First-principles data

Within HISS, the (0001) surface of Fe6Ga (space group R-3m) (17.1 Å film) is found to have a theoretical band gap of 0.00 eV.
A sheet of Ca2HgBr6 (space group C2/m) (2 layers) was studied in rVV10, where its theoretical band gap equals 1.92 eV.
Within HSE06+D3(BJ), a 2D form of Hf4VS8Se2 (space group #8) (number of layers: 1) is found to have a theoretical band gap of 0.89 eV.
Within HSE, the (010) surface plane of Ba2HgAsSb (space group #11) (14.1-Å-thick slab) is found to have a theoretical band gap of 1.26 eV.
The (001) surface plane of ZnInGa (space group #12) (11.9-Å-thick slab) was studied in GGA-PBEsol, where its theoretical band gap equals 0.00 eV.
GaSbO4 (space group Pnc2) was studied in DD-r2SCANH, where its theoretical band gap equals 4.00 eV.
The (110) surface plane of BaSiF6 (barium silicofluoride) (space group #225) (9.0-Å-thick slab) was studied in HSE12+SOC, where its theoretical band gap equals 7.28 eV.
The (010) surface plane of In2B2As3Sb (space group #8) (9.3-Å-thick slab) was studied in optB88-vdW, where its theoretical band gap equals 0.36 eV.
Within HSE03, the (100) surface plane of Li2BaAs2 (space group #139) (13.5-Å-thick slab) is found to have a theoretical band gap of 0.76 eV.
Within r²SCAN, the (110) surface plane of cubic Rb3Bi (15.8-Å-thick slab) is found to have a theoretical band gap of 0.28 eV.
Within SCAN, LiHfZrN3 (space group #12) is found to have a theoretical band gap of 2.17 eV.
Within HSE, the (110) surface of IrPtGe4 (space group I41/amd) (8.4 Å film) is found to have a theoretical band gap of 0.00 eV.
Within r2SCAN+rVV10, In2SSe2 (space group #12) is found to have a theoretical band gap of 1.56 eV.
A (100) film of TaGa2Al (about 11 Å thick ({110} on the underlying tetragonal axes), with Cd for the outermost Al) was studied in HSE, where its theoretical band gap equals 0.00 eV.
SrRhNiGa2 (space group I-4m2) was studied in HSE, where its theoretical band gap equals 0.00 eV.
The (0001) surface of D024 TiPt3 (space group P63/mmc) (11.2 Å film) was studied in r2SCAN+D3(BJ)-ATM+SOC, where its theoretical band gap equals 0.00 eV.
Within HSE, the (001) surface plane of TaAl6 (space group #139) (14.3-Å-thick slab) is found to have a theoretical band gap of 0.00 eV.
Within HSE, the (010) surface of CaAgSb (space group Pnma) (9.1 Å film) (remark: doubtful: the k-points may have missed a band edge, or a crossing of bands) is found to have a theoretical band gap of 0.87 eV.
Mg2RhAu (space group #225) was studied in HSE, where its theoretical band gap equals 0.00 eV.
Within HSE, the (010) surface plane of Zn3SeTe2 (space group #9) (6.3-Å-thick slab) is found to have a theoretical band gap of 2.48 eV.
Within HISS, the (100) surface plane of BaBiS2F (space group #129) (10.3-Å-thick slab) is found to have a theoretical band gap of 0.35 eV.
The (100) surface plane of SrMg2Ir2 (space group #139) (10.9-Å-thick slab) was studied in HSE, where its theoretical band gap equals 0.00 eV.
Within HSE, the (100) surface plane of NaAgIn2Te4 (space group #121) (9.6-Å-thick slab) is found to have a theoretical band gap of 1.27 eV.
CdSbTe2Cl (space group #12) was studied in GGA-PBEsol, where its theoretical band gap equals 0.65 eV.